DFT results

ZrGe<sub>2</sub>O<sub>6</sub> in P-31m, +2.25% shear strain between [11-20] and [0001] / LDA / orientationally averaged electronic relative permittivity ε<sub>r</sub>,∞: 4.610 / directionally averaged long-wavelength refractive index: 2.147
scheelite-type LuVO4 in I41/a, -1% biaxial strain in the (110) plane / r²SCAN+D3(BJ)-ATM / orientationally averaged electronic relative permittivity ε<sub>r</sub>,∞: 4.888 / directionally averaged long-wavelength refractive index: 2.211
Sb2SeSTe in Cc / PBEsol (remark: doubtful) / orientationally averaged electronic relative permittivity ε<sub>r</sub>,∞: 19.27 / directionally averaged long-wavelength refractive index: 4.390
zinc cadmium telluride ZnCd<sub>5</sub>Te<sub>6</sub> in R3 / r2SCAN (remark: doubtful) / orientationally averaged electronic relative permittivity ε<sub>r</sub>,∞: 7.406 / directionally averaged long-wavelength refractive index: 2.721
Ta<sub>2</sub>CaSr<sub>2</sub>BaO<sub>9</sub> in P-3m1 / r²SCAN+D3(BJ) / orientationally averaged electronic relative permittivity ε<sub>r</sub>,∞: 4.085 / directionally averaged long-wavelength refractive index: 2.021 / optical birefringence (extraordinary minus ordinary): -0.034
Ca<sub>4</sub>AsSe<sub>2</sub>Cl in I4/mmm / PBEsol (remark: doubtful) / orientationally averaged electronic relative permittivity ε<sub>r</sub>,∞: 6.287 / direction-averaged lattice contribution to the thermal conductivity at 300 K: 7.069 W/(m·K) / κ<sub>lat</sub> ⊥ c at 300 K: 8.271 W/(m·K) / lattice thermal conductivity κ<sub>L</sub> along c at 300 K: 4.665 W/(m·K) / average lattice thermal conductivity of the isotopically pure crystal at 300 K: 7.261 W/(m·K) / directionally averaged long-wavelength refractive index: 2.507
BaAlGaO4 in P1 / r2SCAN / orientationally averaged electronic relative permittivity ε<sub>r</sub>,∞: 3.005 / directionally averaged long-wavelength refractive index: 1.734
AgAlSiSe4 in I-4 / r2SCAN / orientationally averaged electronic relative permittivity ε<sub>r</sub>,∞: 6.219 / directionally averaged long-wavelength refractive index: 2.494 / optical birefringence (extraordinary minus ordinary): -0.047
Al3InN4 in P-43m / PBEsol / orientationally averaged electronic relative permittivity ε<sub>r</sub>,∞: 5.358 / directionally averaged long-wavelength refractive index: 2.315 / optical birefringence (extraordinary minus ordinary): 0.000
GaInSTe<sub>2</sub> in Cc / r2SCAN / orientationally averaged electronic relative permittivity ε<sub>r</sub>,∞: 7.251 / directionally averaged long-wavelength refractive index: 2.693
Sc3In3AlGaN8 in P2/m / r²SCAN+D3(BJ) / orientationally averaged electronic relative permittivity ε<sub>r</sub>,∞: 7.989 / directionally averaged long-wavelength refractive index: 2.826
In<sub>2</sub>Al<sub>2</sub>P<sub>3</sub>Sb in Pmm2 / LDA (remark: doubtful) / orientationally averaged electronic relative permittivity ε<sub>r</sub>,∞: 10.92 / directionally averaged long-wavelength refractive index: 3.304